Simulation summary

At the SevenNet-0 (machine-learned potential) level, tetragonal Cs$_{4}$RbAuO$_{2}$Te (P4/mmm) shows an arithmetic mean of the Voigt and Reuss shear moduli of 6.63 GPa, a polycrystalline Young's modulus (Hill) of 17.41 GPa, an elastic stiffness constant C$_{11}$ of 27.64 GPa, an elastic stiffness constant C$_{12}$ of 6.54 GPa, an elastic stiffness constant C$_{13}$ of 10.16 GPa and an elastic stiffness constant C$_{33}$ of 32.12 GPa.
At the PET-OMat-S (machine-learned potential) level, rhombohedral FeCuBi$_{2}$O$_{6}$ (R3) (remark: not the ground state) shows an arithmetic mean of the Voigt and Reuss shear moduli of 50.85 GPa, a polycrystalline Young's modulus (Hill) of 131.4 GPa, an elastic stiffness constant C$_{11}$ of 205.9 GPa, an elastic stiffness constant C$_{12}$ of 109.0 GPa, an elastic stiffness constant C$_{13}$ of 52.58 GPa and an elastic stiffness constant C$_{33}$ of 143.6 GPa.
At the SevenNet-0 (machine-learned potential) level, orthorhombic Pd$_{6}$FeAl$_{2}$ (Fmmm) (remark: doubtful: it relaxed to a cell whose proportions differ from the given one's by over 8%) shows an arithmetic mean of the Voigt and Reuss shear moduli of 33.54 GPa, a polycrystalline Young's modulus (Hill) of 93.44 GPa, a VRH Poisson's ratio of 0.393, a polycrystalline longitudinal elastic wave velocity v$_{l}$ of 4.484 km s⁻¹, an isotropic aggregate V$_{S}$ of 1.884 km s⁻¹ and a Θ$_{D}$ (elastic) of 259.5 K.
According to SevenNet-l3i5 (machine-learned potential), orthorhombic Ta$_{5}$Sb (Cmmm) (remark: doubtful: it relaxed to a cell whose proportions differ from the given one's by over 8%) has an arithmetic mean of the Voigt and Reuss shear moduli of 21.37 GPa, a polycrystalline Young's modulus (Hill) of 61.79 GPa, a VRH Poisson's ratio of 0.446, a polycrystalline longitudinal elastic wave velocity v$_{l}$ of 3.800 km s⁻¹, an isotropic aggregate V$_{S}$ of 1.186 km s⁻¹ and a Θ$_{D}$ (elastic) of 151.5 K.
According to MACE-MPA-0 (machine-learned potential), WV2C (Cmcm) has an arithmetic mean of the Voigt and Reuss shear moduli of 78.48 GPa, a polycrystalline Young's modulus (Hill) of 214.7 GPa, a VRH Poisson's ratio of 0.368, a polycrystalline longitudinal elastic wave velocity v$_{l}$ of 5.906 km s⁻¹, an isotropic aggregate V$_{S}$ of 2.703 km s⁻¹ and a Θ$_{D}$ (elastic) of 401.7 K.
According to vdW-DF3-opt2, tetragonal Ca$_{2}$SnO$_{4}$ (calcium orthostannate) (I4/mmm) (at a pressure of 16 GPa) has an arithmetic mean of the Voigt and Reuss shear moduli of 84.34 GPa, a polycrystalline Young's modulus (Hill) of 221.3 GPa, an elastic stiffness constant C$_{11}$ of 370.9 GPa, an elastic stiffness constant C$_{12}$ of 81.26 GPa and an elastic stiffness constant C$_{13}$ of 125.3 GPa.
According to MACE-MPA-0 (machine-learned potential), Rh4Ni2Pd3 (Immm) has an arithmetic mean of the Voigt and Reuss shear moduli of 84.57 GPa, a polycrystalline Young's modulus (Hill) of 221.9 GPa, a VRH Poisson's ratio of 0.312, a polycrystalline longitudinal elastic wave velocity v$_{l}$ of 5.258 km s⁻¹, an isotropic aggregate V$_{S}$ of 2.747 km s⁻¹ and a Θ$_{D}$ (elastic) of 379.9 K.
According to PET-MAD-S 1.6 (machine-learned potential), cubic AgTlGeF$_{6}$ (F$\bar{4}$3m) (with the lattice vectors of NaTlGeF$_{6}$) has an arithmetic mean of the Voigt and Reuss shear moduli of 10.65 GPa, a polycrystalline Young's modulus (Hill) of 30.51 GPa, an elastic stiffness constant C$_{11}$ of 123.3 GPa, an elastic stiffness constant C$_{12}$ of 50.23 GPa, an elastic stiffness constant C$_{44}$ of 3.07 GPa and a VRH Poisson's ratio of 0.432.
According to PET-OMat-S (machine-learned potential), orthorhombic CuHg$_{2}$GaSe$_{4}$ (Ama2) has an arithmetic mean of the Voigt and Reuss shear moduli of 19.44 GPa, a polycrystalline Young's modulus (Hill) of 51.50 GPa, a maximum phonon frequency at Γ (simulation cell) of 228.9 1/cm, an energy relative to the I$\bar{4}$ ordering of 10.83 meV per atom, a VRH Poisson's ratio of 0.324 and a polycrystalline longitudinal elastic wave velocity v$_{l}$ of 3.338 km s⁻¹.
According to r²SCAN, rhombohedral Mg$_{2}$Hg$_{2}$S$_{3}$Te (R3m) has an arithmetic mean of the Voigt and Reuss shear moduli of 16.07 GPa, a polycrystalline Young's modulus (Hill) of 43.68 GPa, an elastic stiffness constant C$_{11}$ of 79.69 GPa, an elastic stiffness constant C$_{12}$ of 40.36 GPa, an elastic stiffness constant C$_{13}$ of 34.86 GPa and an elastic stiffness constant C$_{33}$ of 84.64 GPa.
According to PET-OMAD-S (machine-learned potential), rhombohedral MgHg$_{3}$Se$_{4}$ (R3m) has an arithmetic mean of the Voigt and Reuss shear moduli of 13.02 GPa, a polycrystalline Young's modulus (Hill) of 35.84 GPa, an elastic stiffness constant C$_{11}$ of 71.92 GPa, an elastic stiffness constant C$_{12}$ of 40.55 GPa, an elastic stiffness constant C$_{13}$ of 34.41 GPa and an elastic stiffness constant C$_{33}$ of 73.33 GPa.
According to MACE-MPA-0 (machine-learned potential), cubic LiMgCoPb (F$\bar{4}$3m) has an arithmetic mean of the Voigt and Reuss shear moduli of 33.31 GPa, a polycrystalline Young's modulus (Hill) of 83.71 GPa, an elastic stiffness constant C$_{11}$ of 85.05 GPa, an elastic stiffness constant C$_{12}$ of 43.48 GPa, an elastic stiffness constant C$_{44}$ of 45.70 GPa and a VRH Poisson's ratio of 0.257.
At the PET-OMat-S (machine-learned potential) level, tetragonal HfTaGe (I4/mmm) shows an arithmetic mean of the Voigt and Reuss shear moduli of 72.70 GPa, a polycrystalline Young's modulus (Hill) of 189.0 GPa, an elastic stiffness constant C$_{11}$ of 218.6 GPa, an elastic stiffness constant C$_{12}$ of 169.2 GPa, an elastic stiffness constant C$_{13}$ of 80.37 GPa and an elastic stiffness constant C$_{33}$ of 321.6 GPa.
At the SevenNet-l3i5 (machine-learned potential) level, CuNiCo2O4 (P2/m) shows an arithmetic mean of the Voigt and Reuss shear moduli of 40.78 GPa, a polycrystalline Young's modulus (Hill) of 107.0 GPa, a VRH Poisson's ratio of 0.311, a polycrystalline longitudinal elastic wave velocity v$_{l}$ of 5.127 km s⁻¹, an isotropic aggregate V$_{S}$ of 2.683 km s⁻¹ and a Θ$_{D}$ (elastic) of 400.1 K.
According to AM05, orthorhombic Ba$_{2}$HfOS$_{3}$ (Immm) has an arithmetic mean of the Voigt and Reuss shear moduli of 36.22 GPa, a polycrystalline Young's modulus (Hill) of 93.81 GPa, a VRH Poisson's ratio of 0.295, a polycrystalline longitudinal elastic wave velocity v$_{l}$ of 4.691 km s⁻¹ and an isotropic aggregate V$_{S}$ of 2.529 km s⁻¹.
According to r²SCAN, Mg3Hg3Se5Te (P3m1) (on the lattice of Cd3Hg3Se5Te) has an arithmetic mean of the Voigt and Reuss shear moduli of 15.52 GPa, a polycrystalline Young's modulus (Hill) of 41.05 GPa, an elastic stiffness constant C$_{11}$ of 64.44 GPa, an elastic stiffness constant C$_{12}$ of 29.18 GPa, an elastic stiffness constant C$_{13}$ of 23.43 GPa and an elastic stiffness constant C$_{33}$ of 67.13 GPa.